## Sr2VS4 [Pnma, No. 62]
r2SCAN results
average QTAIM charge of Sr: 1.58 e
average QTAIM charge of V: 1.53 e
average QTAIM charge of S: -1.17 e

## Ti8CuAg3 [P4/mmm, No. 123]
r2SCAN results
remark: metallic, and in good metals electrons carry most of the heat
Wiedemann–Franz electronic thermal conductivity at 300 K: 19 W/m-K
B/G ratio: 2.36
longitudinal sound velocity vL: 5.50 km s⁻¹
transverse sound velocity: 2.86 km s⁻¹
average sound velocity: 3.20 km s⁻¹
Debye temperature (ΘD): 373 K
minimum lattice thermal conductivity κ_min: 0.96 W/m-K

## Ti3Zn2Ga2 [Cmmm, No. 65]
r2SCAN results
density: 6.45 g/cm^3

## TaFeRhZn [F-43m]
r2SCAN results
magnitude of the Fe spin magnetic moment with spin-orbit coupling: 2.00 μ_B
magnitude of the Rh spin magnetic moment with spin-orbit coupling: 0.22 μ_B

## Mn3Co2RhAs3 [Amm2, No. 38]
r2SCAN results
Co magnetic moment: -0.76 μ_B

## KSrIrH6 [F-43m, No. 216]
r2SCAN results
DOS effective mass md* of the conduction band: 1.3 m_e
CB effective density of states at 300 K: 3.6e+19 per cm³
E_CB2 − E_CB1: 2.19 eV
valence-band separation Ev1 − Ev2: 0.00 eV

## AgMgPdF6 [C2/c]
r2SCAN results
EFG Vzz (Ag): -5.15 ×10²¹ V/m²
EFG asymmetry parameter η at the Ag site: 0.57
EFG Vzz (Mg): 0.84 ×10²¹ V/m²
EFG asymmetry parameter η at the Mg site: 0.03
Mg NQCC (absolute value): 4.06 MHz
frequency of the uppermost Mg NQR line: 1.22 MHz

## Sr2AgSi2 [C2/m]
r2SCAN results
real part of the dielectric constant at a wavelength of 633 nm: 5.4
ε2 at 633 nm: 11